DFT results

Formula, Symmetry, System, Method, Mean distance to the nearest neighbour [Å], Distance between the film's outermost nuclei [Å], Shortest distance between two atoms [Å]
Mg2NiZnSn2(11-20) surface, R3m, 4.4 Å film, PBEsol, 2.563, 2.525, 2.495